At the r2SCAN meta-GGA level, Li₅MgHf₁₈N₂₄ (lithium magnesium hafnium nitride) in Cm shows a width of the transparency window above the lowest plasmon of 0.79 eV, a bandwidth of hyperbolic dispersion of 0.00 eV, a chroma of 28, a CIELAB lightness of 43, an a* value of 25 and a b* value of -13.
According to r²SCAN+rVV10, Mg₄Cu₃ZnGe₄ (magnesium copper zinc germanide) in P4̄3m has a width of the transparency window above the lowest plasmon of 0.00 eV, a bandwidth of hyperbolic dispersion of 0.00 eV, a chroma of 32, a CIELAB lightness of 52, an a* value of 9 and a b* value of -31.
According to r2SCAN meta-GGA, Sr3La2Bi2Sc2O7 in I4/mmm has a width of the transparency window above the lowest plasmon of 1.06 eV, a bandwidth of hyperbolic dispersion of 1.61 eV, a chroma of 24, a CIELAB lightness of 39, an a* value of 21 and a b* value of -12.
According to r2SCAN meta-GGA, Li4Au2InSn in R3m has a width of the transparency window above the lowest plasmon of 0.00 eV, a bandwidth of hyperbolic dispersion of 0.00 eV, a chroma of 59, a CIELAB lightness of 89, an a* value of -10 and a b* value of 58.
According to r2SCAN meta-GGA, CaHf2N3 in P-3m1 has a width of the transparency window above the lowest plasmon of 0.88 eV, a bandwidth of hyperbolic dispersion of 0.21 eV, a chroma of 32, a CIELAB lightness of 45, an a* value of 32 and a b* value of 3.
According to r²SCAN+rVV10, K₅Ba₂Te₃ (potassium barium telluride) in R3m has a width of the transparency window above the lowest plasmon of 1.37 eV, a bandwidth of hyperbolic dispersion of 0.23 eV, a chroma of 19, a CIELAB lightness of 29, an a* value of 2 and a b* value of -19.
According to r2SCAN meta-GGA, RaTaO₃ (radium tantalum oxide) in Pm3̄m has a width of the transparency window above the lowest plasmon of 3.05 eV, a bandwidth of hyperbolic dispersion of 0.00 eV, a chroma of 85, a CIELAB lightness of 63, an a* value of 54 and a b* value of 66.
According to r²SCAN+rVV10, Rb2Cu3Se3 in Cmcm has a width of the transparency window above the lowest plasmon of 1.16 eV, a bandwidth of hyperbolic dispersion of 1.44 eV, a chroma of 16, a CIELAB lightness of 34, an a* value of -2 and a b* value of -16.
At the r2SCAN meta-GGA level, CaAg6Mg2Ge4O12 in C2/m shows a width of the transparency window above the lowest plasmon of 1.47 eV, a bandwidth of hyperbolic dispersion of 1.74 eV, a chroma of 49, a CIELAB lightness of 47, an a* value of 46 and a b* value of 15.
According to r2SCAN meta-GGA, Cu₃GaS₄ (copper gallium sulfide) in I4̄2m has a width of the transparency window above the lowest plasmon of 0.43 eV, a bandwidth of hyperbolic dispersion of 0.00 eV, a chroma of 19, a CIELAB lightness of 30, an a* value of 16 and a b* value of -9.
According to r2SCAN meta-GGA, the Na-Li-Mg-Sn compound Na₄Li₇MgSn₄ in P4̄3m has a width of the transparency window above the lowest plasmon of 0.00 eV, a bandwidth of hyperbolic dispersion of 0.00 eV, a chroma of 28, a CIELAB lightness of 57, an a* value of -3 and a b* value of -27.
According to r²SCAN+rVV10, Y₃LiNaTe₂Se₃ in R3m has a width of the transparency window above the lowest plasmon of 0.01 eV, a bandwidth of hyperbolic dispersion of 0.62 eV, a chroma of 23, a CIELAB lightness of 51, an a* value of 23 and a b* value of -4.
At the r2SCAN meta-GGA level, Ca₄AgO₅ (calcium silver oxide) in I4/m shows a width of the transparency window above the lowest plasmon of 2.73 eV, a bandwidth of hyperbolic dispersion of 1.23 eV, a chroma of 19, a CIELAB lightness of 39, an a* value of -6 and a b* value of 18.
At the r2SCAN meta-GGA level, Tb₈P₂Se₇ in P3̄1m shows a width of the transparency window above the lowest plasmon of 0.69 eV, a bandwidth of hyperbolic dispersion of 0.11 eV, a chroma of 24, a CIELAB lightness of 40, an a* value of -3 and a b* value of -23.
At the r2SCAN meta-GGA level, WAl₂CN₂ in R3m shows a width of the transparency window above the lowest plasmon of 0.00 eV, a bandwidth of hyperbolic dispersion of 0.73 eV, a chroma of 4, a CIELAB lightness of 57, an a* value of -1 and a b* value of -4.
According to r2SCAN meta-GGA, KSr₃Ta₄O₁₂ (potassium strontium tantalum oxide) in P4/mmm has a width of the transparency window above the lowest plasmon of 3.05 eV, a bandwidth of hyperbolic dispersion of 0.00 eV, a chroma of 90, a CIELAB lightness of 61, an a* value of 52 and a b* value of 73.